compound	space group	functional	remark	formation energy referenced to the F-43m phases of HfC and SnC [meV/atom]
SnHfC₂	P-4m2	HSE06	doubtful: it includes the strain energy of another functional's geometry	74.47